Compound	Method	Remark	Result
Σ9 (114) twin boundary in B20 CoSi	RPBE	not checked against measurements	grain-boundary energy, γ<sub>GB</sub> 1.286 J/m2
asymmetric 33.6° grain boundary (-2 -13 5)/(-3 -3 2) (Σ33) in L12 Zr3Al	PBEsol	not checked against measurements; a lower structure may exist; may depend on the cell's size	grain-boundary energy γ<sub>GB</sub> 1.02 J/m2